compound; case; functional; remark; result
pristine TiN(100); "reaction [C2H5S]* + Ru(tmm)(CO)3 → [C2H5S]Ru(tmm)(CO)2* + CO (Ru(tmm)(CO)3 = tricarbonyl(trimethylenemethane)ruthenium) at a full inhibitor layer of diethyl sulfide (bound by Et2S → C2H5S* + C2H5*; 2.2 per nm²), at a gas pressure of 10 Pa, in a 1.78 nm² simulation cell"; transition-state theory on rev-vdW-DF2//r²SCAN+rVV10; "not checked against measurements; a higher saddle may lie on the way; an unconfirmed saddle; its electronic state is in doubt; other bonds change too; the separated products may be too high; with estimated vibrations"; "log10 of the net rate per site in s⁻¹ at 150 °C, ignoring competing reactions -14.5; log10 of the net rate per site in s⁻¹ at 250 °C, ignoring competing reactions -12.2; log10 of the net rate per site in s⁻¹ at 350 °C, ignoring competing reactions -10.6"
bare Cu(111); "reaction [C2H3O2]* + HfCp(OMe)3 → OMe* + [C2H3O2]Hf(C5H5)(OMe)2* (HfCp(OMe)3 = (cyclopentadienyl)trimethoxohafnium) at a full inhibitor layer of acetic acid (bound by AcOH → C2H3O2* + ½ H2; 6.7 per nm²), 1.48 nm² cell, gas at 10 Pa"; transition-state theory on r²SCAN+rVV10; "not checked against measurements; a higher saddle may lie on the way; a product has no bond to the surface, and might desorb; a surface atom is drawn up, over an unknown barrier; from a constrained structure, not a true saddle; the product can fall back, so it assumes a further step that takes 1 s; with estimated vibrations"; "log10 of the net rate per site in s⁻¹ at 150 °C, ignoring competing reactions -35.5; log10 of the net rate per site in s⁻¹ at 250 °C, ignoring competing reactions -31.8; log10 of the net rate per site in s⁻¹ at 350 °C, ignoring competing reactions -29.3"
bare (110) face of tungsten; reaction SiMe2(tBu)(NMe2) → SiMe2(tBu)* + NMe2* (SiMe2(tBu)(NMe2) = (tert-butyl)(dimethylamino)dimethylsilane), at a gas pressure of 10 Pa, in a 1.13 nm² simulation cell; transition-state theory on r²SCAN+rVV10; "this method missed its lab check on sticking probabilities; crowded by its periodic images; with estimated vibrations"; "log10 of the net rate per site in s⁻¹ at 150 °C, ignoring competing reactions 2.9; log10 of the net rate per site in s⁻¹ at 250 °C, ignoring competing reactions 1.7; log10 of the net rate per site in s⁻¹ at 350 °C, ignoring competing reactions 0.9; log10 of the net rate per site in s⁻¹ at 450 °C, ignoring competing reactions 0.2"
a-HfO2 (F coverage: 6.7 nm⁻²); "reaction MoO2Cl2 → MoO2Cl* + Cl* at a full inhibitor layer of (dimethylamino)trimethylsilane (bound by SiMe3(NMe2) + F* → C2H6N* + SiC3H9F; 2.5 per nm²), at a gas pressure of 10 Pa, in a 1.19 nm² simulation cell"; transition-state theory on ωB97M-V//r²SCAN+rVV10; "not checked against measurements; from a constrained structure, not a true saddle; one patch of a glass that a learned potential made; the product can fall back, so it assumes a further step that takes 1 s; the slab has a lower form; with estimated vibrations"; "log10 of the net rate per site in s⁻¹ at 250 °C, ignoring competing reactions -1.4; log10 of the net rate per site in s⁻¹ at 400 °C, ignoring competing reactions -4.0; log10 of the net rate per site in s⁻¹ at 550 °C, ignoring competing reactions -5.6"
amorphous SiO2 with 4.1 OH per nm²; "reaction [C6H5O]* + Ru(tmm)(CO)3 → [C6H5O]Ru(tmm)(CO)2* + CO (Ru(tmm)(CO)3 = tricarbonyl(trimethylenemethane)ruthenium) at a full inhibitor layer of phenol (bound by phenol + OH* → C6H5O* + H2O; 4.1 per nm²), 1.45 nm² cell, gas at 10 Pa"; transition-state theory on r²SCAN+rVV10; "not checked against measurements; from a constrained structure, not a true saddle; one patch of a glass that a learned potential made; the final products' energy is unknown; the slab has a lower form; with estimated vibrations"; "log10 of the net rate per site in s⁻¹ at 150 °C, ignoring competing reactions -49.8; log10 of the net rate per site in s⁻¹ at 250 °C, ignoring competing reactions -40.6; log10 of the net rate per site in s⁻¹ at 350 °C, ignoring competing reactions -34.4"
bare (0001) face of ruthenium; "reaction RuO4 → RuO4* (between the inhibitors) at a full inhibitor layer of 1-octanethiol (bound by OctSH → C8H17S* + ½ H2; 5.7 per nm²), at a gas pressure of 10 Pa, in a 1.57 nm² simulation cell"; transition-state theory on optB88-vdW//r²SCAN+rVV10; "not checked against measurements; from a constrained structure, not a true saddle; the adsorbed precursor is ionized, so this holds only at about one per cell; the inhibitors move aside, over an unknown barrier; the top may be a constrained point on the way into the layer; with estimated vibrations"; "log10 of the net rate per site in s⁻¹ at 150 °C, ignoring competing reactions -2.4; log10 of the net rate per site in s⁻¹ at 250 °C, ignoring competing reactions -1.8; log10 of the net rate per site in s⁻¹ at 350 °C, ignoring competing reactions -1.4"